With r²SCAN with a full core hole, we obtain for an O atom (neighbours Ga at 1.76 Å (which has 4 O), Ga at 1.84 Å (4 O), Ga at 2.31 Å (5 O); 2.77 Å from the defect) at an O vacancy (charge +2; the missing O was bonded to 3 Ga; nearest metals Ga at 2.1 Å, Ga at 2.4 Å, Ga at 3.0 Å, Ga at 3.2 Å and Ga at 3.5 Å) in amorphous form of Ga2O3 (1 eV line broadening, absolute energy scale set by the measured peak of ZnO) (remark: not checked against measurements; a learned potential made the glass; the structure isn't a minimum in HSE06; includes a lasting rearrangement of the glass) a peak cross-section of the O K-edge absorption (1st of 2 peaks) of 1.09 Mb and a peak cross-section of the O K-edge absorption (2nd of 2 peaks) of 0.65 Mb.
Calculations on bilayer PtS2 with parallel AbC AbC stacking (bottom-up stacking notation, uppercase anions) with HSE06 on r²SCAN+rVV10 geometries (remark: not checked against measurements) yield a valence band maximum relative to the vacuum above (at 0.23 of the way from Γ to K) of -6.351 eV, a share of the valence band maximum on layer 1 from the bottom of 50 %, a share of the valence band maximum on layer 2 from the bottom of 50 %, a conduction band minimum relative to the vacuum above (at 0.50 of the way from Γ to M) of -4.552 eV, a share of the conduction band minimum on layer 1 from the bottom of 50 % and a share of the conduction band minimum on layer 2 from the bottom of 50 %.